Simulation summary

We ran r²SCAN on BaIrGe3 in I4mm and found that its compression modulus is 90 GPa.
When the (001) surface of CaCdSe2 in P4/nmm is calculated with r²SCAN, the VBM depth below vacuum is 6.04 eV.
When Zr3SnO8 in P2 is calculated with r²SCAN, the cell volume per atom is 12.3 A^3/atom.
When the (211) surface of Heusler Au2MnAl is calculated with r²SCAN, the surface energy γ is 1.11 J m⁻².
We ran r²SCAN on the (105) surface of Ti4MoRe5 in P4/mmm and found that its surface energy γ is 3.08 J m⁻².
When the (0001) surface of MgGeTeO6 in P-31c is calculated with r²SCAN, the surface energy γ is 0.91 J m⁻².
We ran r²SCAN on CaPdIn in Pnma and found that its net magnetization is 0.00 Bohr magnetons per atom.
We ran r²SCAN on NiIrSi in F-43m and found that its crystal density is 11.50 g/cm³, its energy above the convex hull of competing phases is -10 meV atom⁻¹, its energy of cohesion is 6.04 eV atom⁻¹ and its DOS(E_F) is 0.39 per eV per atom.
When CsY3Cu2Te6 in C2/m is calculated with r²SCAN, the compression modulus is 31 GPa.
When RbLuZnSe3 in Cmcm is calculated with r2SCANh, the net magnetization is 0.00 Bohr magnetons per atom.
When HgTe in F-43m is calculated with r²SCAN, the formation enthalpy is -0.20 eV atom⁻¹. Measurements on it find a formation enthalpy of -7.6 kcal/mol (298 K).
When NiV2O6 in P-1 is calculated with r2SCAN+U+rVV10 (remark: without scattering by spins), the a-axis lattice thermal conductivity κ_lat at room temperature (r2SCAN+U, phonon BTE) is 7.38 W m⁻¹ K⁻¹, the b-axis κ_L at room temperature from the phonon BTE with r2SCAN+U is 6.29 W m⁻¹ K⁻¹, the κ_L along c at room temperature (r2SCAN+U, phonon BTE) is 6.93 W m⁻¹ K⁻¹, the orientation-averaged κ_ph at room temperature with all elements monoisotopic (Boltzmann transport, r2SCAN with a Hubbard U correction) is 6.82 W m⁻¹ K⁻¹ and the lattice thermal conductivity along the most conductive direction at room temperature (BTE, r2SCAN+U) is 7.91 W m⁻¹ K⁻¹.